Computed values

crystal & method & remark & result \\
\hline
CuInTe$_{2}$(001) contacted by Ag(100), fit 3 & r2SCAN+rVV10 with HSE06 band edges & this method failed a lab check: a barrier's change between two metals on one substrate & Schottky barrier to the conduction band 0.597 eV; Schottky barrier to the valence band 0.234 eV \\
Rh(001) on TiO2(101) (rutile structure) & r2SCAN+rVV10 & this method failed a lab check: a work of adhesion's change between two substrates & work of separation 1.97 J/m²; W$_{adh}$ (upper limit 2 × metal surface energy) 1.97 J/m²; Young–Dupré contact angle 111 ° \\
Ti$_{5}$Te$_{4}$(110) deposited on SrO(100) & r2SCAN+rVV10 & - & shortest distance across the interface 1.88 angstrom; interfacial dipole shift 2.59 eV \\
HoMg(110) deposited on rhombohedral GeTe(11$\bar{2}$0), fit 2 & r2SCAN+rVV10 & - & shortest distance across the interface 2.58 angstrom; interfacial dipole shift -0.621 eV \\